DFT results

Task: estimate the PBE result for the (11-20) surface of CuPt-ordered InAlP2 (space group R3m) (8.1 Å film).
Answer: mean distance to the nearest neighbour 2.405 Å, distance between the film's outermost nuclei 6.821 Å and shortest distance between two atoms 2.345 Å

Task: estimate the PBE result for the point defect Si(Al) in Al2Li3 (space group R-3m) (sublattice concentration 1/14).
Answer: density of states within about 0.4 eV of the Fermi level 0.177 states/eV per atom

Q: What does LDA give for Ga substituting for Fe in FeCoSi4 (space group R-3m) (1 in 4)?
A: The density of states within about 0.4 eV of the Fermi level is 0.432 states/eV per atom.

Task: estimate the WC result for a slab model of the (001) surface of tellurium (≈10 Å thick, Te → S substitution at the outermost Te sites).
Answer: work function 6.17 eV

Task: estimate the PBEsol result for the (001) surface of rutile NiF2 (space group P42/mnm) (6.1 Å film) (remark: doubtful).
Answer: mean distance to the nearest neighbour 1.860 Å, distance between the film's outermost nuclei 4.449 Å and shortest distance between two atoms 1.831 Å

Task: estimate the r²SCAN+D3(BJ) result for the (0001) face of lonsdaleite (carbon) (space group P63/mmc) (8.3 Å film with H-terminated surfaces).
Answer: electron affinity 0.48 eV

Q: What does HSEsol give for an isolated sheet of lead selenite?
A: The electron affinity is 1.85 eV.

Task: estimate the r²SCAN+rVV10 result for an isolated sheet of ClINiO8 (space group R3) (1L nanosheet).
Answer: formation energy -0.22 eV per atom

Task: estimate the PBEsol result for BaCdO4Pb (space group I4mm) (remark: doubtful: the gap is so narrow that the bands may be crossed or inverted).
Answer: calculated band gap 0.07 eV

Task: estimate the PET-OMat-S (machine-learned potential) result for Cl8K2MnNa4 (space group I4/mmm).
Answer: transverse speed of sound in a polycrystal 2.393 km/s and elastic Debye temperature 261.3 K

Q: What does PBE give for BaGaLiP2 (space group I-4m2) (remark: doubtful: it includes the strain energy of another functional's geometry)?
A: The formation energy is -0.80 eV per atom.

Task: estimate the r²SCAN result for the point defect In(Ga) (site 3 of 3) in CoGa8Y2 (space group P4/mmm) (doped with 6.25% indium).
Answer: density of states within about 0.4 eV of the Fermi level 0.318 states/eV per atom

Task: estimate the PBE+D3(BJ) result for AsAuP2Se7 (space group C2).
Answer: mean spacing of the layers 5.824 Å

Q: What does PBEsol give for LuTaO4 (space group Cmmm)?
A: The lattice constant a is 6.846 Å, the lattice constant b is 7.021 Å, the lattice constant c is 3.184 Å, the density is 9.112 g/cm³, the mean distance to the nearest neighbour is 2.015 Å and the mean distance from Lu to its 6 nearest neighbours is 2.193 Å.
Experiment gives LuTaO4 (phase not stated) a density of 9.75 g/cm³.

Q: What does PBEsol give for the (11-20) hexagonal molybdenum phosphide surface (film thickness 11.2 Å)?
A: The surface energy is 2.71 J/m².

Task: estimate the HSE06@PBE result for the (100) monoclinic aluminum niobate surface (film thickness 5.8 Å).
Answer: electron affinity 3.03 eV